[HSE06 hybrid DFT] Si/Sn co-substituted Pca2₁ ZrO2 (Si on 3.12% of cation sites, Sn on 3.12% of cation sites), stress-free, one quasi-random Zr30SiSnO64 cell (remark: not checked against measurements): cell parameter a = 5.302 Å, lattice constant b = 5.043 Å, cell length c = 5.072 Å